At the revPBE level, a slab cut parallel to the (001) plane of InSc2N3 (thickness ≈ 10 Å, indexed as {110} in the underlying cubic cell, Y substituted for the outermost Sc) shows a VBM depth below vacuum of 2.3 eV.

According to r2SCAN meta-GGA, an atomically thin sheet of HfO2 (P-3m1) (1-layer) has a VBM depth below vacuum of 8.3 eV.

According to rVV10, the (010) surface of Na2PtO2 (Immm) (4.6 Å film) has a VBM depth below vacuum of 2.8 eV.

At the r²SCAN+rVV10 level, the Al2InSbAs2(100) surface (Imm2) (10.5 Å thick film) shows a VBM depth below vacuum of 5.1 eV.

According to HSEsol, the SnC(10-10) surface (P63mc) (slab thickness 12.3 Å, H-passivated) has a VBM depth below vacuum of 5.0 eV.

At the DFT (PBEsol) level, the AlLiS2(11-20) surface (R3m) (11.3 Å thick film) shows a VBM depth below vacuum of 5.9 eV.

At the DFT (PBE) level, the (11-20) surface of Ga2CO (R3m) (6.6 Å film) shows a VBM depth below vacuum of 5.2 eV.

At the HSE06@PBE level, an atomically thin sheet of Sn3Se4S2 (P-1) (thickness of 2 layers) shows a VBM depth below vacuum of 6.7 eV.

According to DFT (PBE), the SnHfO4(010) surface (Cmmm) (6.9 Å thick film) has a VBM depth below vacuum of 7.5 eV.

According to DFT-LDA, an atomically thin sheet of Ga2TeSe (R3m) (thickness of 2 layers) (remark: doubtful) has a VBM depth below vacuum of 5.1 eV.

At the DFT (PBE) level, the GeSi5(100) surface (Imm2) (slab thickness 3.9 Å, H-passivated) shows a VBM depth below vacuum of 5.1 eV.

According to DFT (PBE), the AlGaTlP3(010) surface (Imm2) (6.0 Å thick film) has a VBM depth below vacuum of 5.2 eV.

At the HSE06@PBE level, a sheet of AlB5N6 (Cm) (2 layers) (remark: doubtful) shows a VBM depth below vacuum of 6.4 eV.

At the rev-vdW-DF2 level, an atomically thin sheet of InSe (R3m) (thickness of 3 layers) shows a VBM depth below vacuum of 5.6 eV.

At the DFT (PBE) level, the (100) surface of Ge4S3Se5 (C2) (15.3 Å film) shows a VBM depth below vacuum of 5.7 eV.

According to r2SCAN meta-GGA, the NbSiC2(11-20) surface (R3m) (6.4 Å thick film) has a VBM depth below vacuum of 4.2 eV.